DFT results

rhombohedral Ge9Si5 (R3m)
functional: GFN1-xTB (tight binding)
volume: 23.5 Å^3/atom

cubic ZnRuBa2O6 (Fm-3m), ε = +2% along [111], all other strain components zero
functional: PBEsol+DMFT
remark: not the ground state
maximum long-time d-shell magnetic moment in the paramagnetic phase: 1.373 μ_B
instantaneous d-shell moment (maximum over sites): 2.076 μ_B
quasiparticle mass enhancement: 2.067

trigonal W3Hf2CN4 (P3m1)
functional: GGA-PBEsol
elastic constant C33: 738.3 GPa
elastic constant C44: 187.1 GPa
Hill-averaged Poisson ratio: 0.239
longitudinal wave velocity of the polycrystalline aggregate: 6.392 km/s
transverse sound velocity vt of the polycrystalline aggregate: 3.745 km/s
ΘD (elastic): 561.6 K

triclinic Ga3P3Te4Se2 (P-1)
functional: PET-OMAD-S (machine-learned potential)
formation energy per atom: -0.01 eV/atom

tetragonal NbV4Si4 (I4/m)
functional: r²SCAN
ρ: 5.346 g/cc
mean nearest-neighbor separation: 2.401 Å
lattice parameter along the a axis: 7.315 Å
lattice parameter c: 4.748 Å
average distance from the Si site to its 6 nearest neighbors: 2.518 Å

rhombohedral Mg2SrSb2O8 (R-3)
functional: r²SCAN
remark: without LO-TO splitting
maximum zone-center phonon frequency (no LO-TO splitting): 793 cm^-1

tetragonal NbTa2TiC4 (P4/mmm)
functional: r2SCAN+rVV10
remark: doubtful: it includes the strain energy of another functional's geometry
formation energy per atom: -0.81 eV/atom

monoclinic Zn3HgTeSe3 (Pm)
functional: rSCAN
remark: doubtful: it includes the strain energy of another functional's geometry
formation energy per atom: -0.61 eV/atom

tetragonal lithium tetraselenophosphate (I-42m)
functional: GGA-PBEsol
remark: without LO-TO splitting
maximum zone-center phonon frequency (no LO-TO splitting): 424 cm^-1

monoclinic SnCaTe2 (C2/m)
functional: GGA-PBEsol
volume: 31.3 Å^3/atom

LaPt2Cd2 (I4/mmm)
functional: GGA-PBEsol
remark: without LO-TO splitting
maximum zone-center phonon frequency (no LO-TO splitting): 161 cm^-1

orthorhombic Si2CN4 (Aea2), (001) in-plane biaxial strain of -0.5%
functional: EV93
calculated band-gap energy: 4.76 eV